Simulation summary

Compound; Symmetry; Theory; Formation energy [eV per atom]
ferrous orthophosphate (Fe₃(PO₄)₂); P2₁/c; r2SCAN+U; -2.1